Computed values

Compound  Symmetry  Method  Volume-specific absorption cross-section σ_abs/V of a small sphere in H₂O (400–700 nm) [μm²/μm³]  Volume-specific absorption cross-section σ_abs/V of a small sphere in H₂O (700–1350 nm) [μm²/μm³]
tetragonal Al₄Y₃La  P4/mmm, No. 123  r²SCAN  12  2.9
tetragonal Rh₄ErB₄  I4₁/acd, No. 142  r²SCAN  14  5.6
Y2In2Ga  C2/m  r²SCAN  15  6.3
monoclinic Ta₆C₅  C2/m, No. 12  r²SCAN  14  3.9
CaIn5S8  F-43m  r2SCAN+rVV10  1.7  6.3
ZrMn2Ga5  I4/mmm  r²SCAN  11  4.0
tetragonal GaZn₅Ag₂  I4mm, No. 107  r²SCAN  7.2  1.7
anti-CdI2-type Ti₂O  P-3m1, No. 164  r²SCAN  16  4.9